Simulation summary

With DFT-r2SCAN, we obtain for Mg4PdGa (C2/c) a product of resistivity and electron mean free path along the least favourable axis of 21.0 ×10⁻¹⁶ Ω m².